DFT results

α-GeSe [Pnma] by r²SCAN+rVV10 -> ΔHf -0.21 eV per atom; vs observed: formation enthalpy = -50.3 kJ/mol (298.15 K)